Calculated properties

formula; space group; system; functional; remark; midgap formation energy [eV]; equilibrium charge state for a mid-gap Fermi level [e]
tetragonal ordered Ga0.5Al0.5Sb; No. 115; Sn_{Sb}, ordered structure, atoms exchanged with the bulk elements; rev-vdW-DF2 with HSE06 band edges; not checked against measurements; 0.69; -1
rock-salt PbSe; -; As_{Se}, atoms exchanged with reservoirs of the pure elements; rev-vdW-DF2 with HSE06 band edges; not checked against measurements; 1.21; -1
rhombohedral TiBaO3; -; Be_{Ba}, atoms exchanged with reservoirs of the pure elements; r²SCAN with HSE06 band edges; not checked against measurements; 3.62; 0.00
tetragonal PbTiO3; P4mm; vanadium (V, which isn't a vacancy) on Pb's site, with the pure elements as reservoirs; rev-vdW-DF2 with HSE06 band edges; not checked against measurements; -0.66; 1